First-principles data

Crystal	Symmetry	Case	Theory	Result
TiPo	No. 194	Hf dopant on a Ti site (Hf_Ti), 25% Hf	DFT-PBEsol	density of states N(E) averaged over approximately EF ± 0.4 eV 0.738 states/eV per atom
AgBiF5	No. 15	Hg dopant on an Ag site (Hg_Ag), 1 in 4	WC	density of states N(E) averaged over approximately EF ± 0.4 eV 0.209 states/eV per atom
antiperovskite Sm3AlC	-	neutral Al vacancy (V_Al), 40-atom cell	DFT-PBEsol	density of states N(E) averaged over approximately EF ± 0.4 eV 4.382 states/eV per atom; spin polarisation of the electronic states near the Fermi level 79.00 %; largest on-site spin moment 5.333 μ_B
Ba5Ga5Sn	No. 187	Al dopant on a Sn site (Al_Sn), 1 in 4	DFT-PBEsol	density of states N(E) averaged over approximately EF ± 0.4 eV 0.486 states/eV per atom